{"formula": "TiNb4C4", "sg": "I4/m", "case": "O_{C}, 1 in 16", "xc": "DFT-r2SCAN", "cell parameter a [Å]": 7.000, "c lattice constant [Å]": 4.486, "mean dopant–neighbour distance over the 6 closest atoms [Å]": 2.282, "relative change in volume per atom [%]": -0.494}
{"formula": "M'-LuTaO4", "sg": "P2/c", "case": "Ce substituting for Lu, 1 in 4", "xc": "DFT-PBEsol", "cell parameter a [Å]": 5.092, "lattice constant b [Å]": 5.437, "c lattice constant [Å]": 5.272, "mean dopant–neighbour distance over the 8 closest atoms [Å]": 2.413, "relative change in volume per atom [%]": 2.945}
{"formula": "SrSnS2", "sg": "P21/m", "xc": "DFT-PBEsol", "cell parameter a [Å]": 4.202, "lattice constant b [Å]": 4.143, "c lattice constant [Å]": 11.77, "mass density [g/cm3]": 4.384, "mean NN distance [Å]": 2.830, "interaxial angle β in the conventional cell [degrees]": 90.61}
{"formula": "SrZrAs2O8", "sg": "C2/m", "case": "Sn_{As}, 1 in 6", "xc": "DFT-PBEsol", "cell parameter a [Å]": 8.641, "lattice constant b [Å]": 5.672, "c lattice constant [Å]": 7.441, "mean dopant–neighbour distance over the 4 closest atoms [Å]": 1.952, "relative change in volume per atom [%]": 1.515}
{"formula": "PtCu3", "sg": "Pm-3m", "case": "vanadium on the Pt site, 1 in 8", "xc": "DFT-r2SCAN", "cell parameter a [Å]": 3.684, "mean dopant–neighbour distance over the 12 closest atoms [Å]": 2.597, "relative change in volume per atom [%]": 0.045}
{"formula": "Ga6PSb5", "sg": "Pm", "xc": "DFT-r2SCAN", "cell parameter a [Å]": 7.377, "lattice constant b [Å]": 4.259, "c lattice constant [Å]": 10.42}
{"formula": "MoCo2", "sg": "Cmcm", "xc": "DFT-PBEsol", "cell parameter a [Å]": 2.589, "lattice constant b [Å]": 13.21, "c lattice constant [Å]": 4.081, "mass density [g/cm3]": 10.17, "mean NN distance [Å]": 2.513, "shortest interatomic distance [Å]": 2.508}
{"formula": "Mg3Y3PdCuGa", "sg": "P-6", "xc": "DFT-r2SCAN", "cell parameter a [Å]": 7.470, "c lattice constant [Å]": 4.072}
{"formula": "In4AlP2As3", "sg": "Imm2", "case": "Ge_{P} (next to 4 In), 1 in 6", "xc": "DFT-r2SCAN", "cell parameter a [Å]": 4.179, "lattice constant b [Å]": 4.206, "c lattice constant [Å]": 30.01, "mean dopant–neighbour distance over the 4 closest atoms [Å]": 2.597, "relative change in volume per atom [%]": 0.822}
{"formula": "CaFe6Ge6", "sg": "P6/mmm", "case": "Mo_{Fe}, 1 in 18", "xc": "DFT-PBEsol", "remark": "doubtful", "cell parameter a [Å]": 5.028, "c lattice constant [Å]": 8.033, "mean dopant–neighbour distance over the 10 closest atoms [Å]": 2.584, "relative change in volume per atom [%]": 1.878}
{"formula": "Ru8Ge", "sg": "C2/m", "xc": "DFT-r2SCAN", "cell parameter a [Å]": 8.920, "lattice constant b [Å]": 8.070, "c lattice constant [Å]": 3.802, "mass density [g/cm3]": 11.82, "mean NN distance [Å]": 2.600, "mean separation ⟨d⟩ between germanium and its 12 closest neighbors [Å]": 2.743}
{"formula": "NiHfP2", "sg": "P4/nmm", "xc": "DFT-r2SCAN", "cell parameter a [Å]": 3.580, "c lattice constant [Å]": 8.827}
{"formula": "ZrRhPdNi", "sg": "Pmmm", "case": "Zn_{Rh}, 1 in 8", "xc": "DFT-PBEsol", "cell parameter a [Å]": 3.845, "lattice constant b [Å]": 3.826, "c lattice constant [Å]": 3.927, "mean dopant–neighbour distance over the 12 closest atoms [Å]": 2.734, "relative change in volume per atom [%]": 0.082}
{"formula": "Ba2Ca2As2O", "sg": "I4/mmm", "case": "Te_{As}, 1 in 10", "xc": "DFT-r2SCAN", "cell parameter a [Å]": 4.726, "c lattice constant [Å]": 16.99, "mean dopant–neighbour distance over the 9 closest atoms [Å]": 3.432, "relative change in volume per atom [%]": 0.555}
{"formula": "CdHg4Te5", "sg": "I-4", "case": "Br substituting for Te (next to 4 Hg), 20% Br", "xc": "DFT-r2SCAN", "cell parameter a [Å]": 10.51, "c lattice constant [Å]": 6.650, "mean dopant–neighbour distance over the 4 closest atoms [Å]": 3.043, "relative change in volume per atom [%]": 3.498}
{"formula": "ZrSnTeS3", "case": "Bi_{S} (site 1 of 3) in a sheet, 1 in 18", "xc": "DFT-r2SCAN", "cell parameter a [Å]": 3.790, "lattice constant b [Å]": 6.740, "geometric thickness (center to center of the outermost atoms) [Å]": 4.348, "per-atom area change ΔA/A0 [%]": 3.589}